Calculated properties

| formula | space group | functional | excess of the least direct gap over the band gap by DD-r2SCANH [eV] |
|---|---|---|---|
| γ-NaAsSe<sub>2</sub> | No. 7 | DD-r2SCANH with spin-orbit coupling | 0.00 |
| Cs2Ag2Cu2TaVTe8 | P21 | DD-r2SCANH with spin-orbit coupling | 0.18 |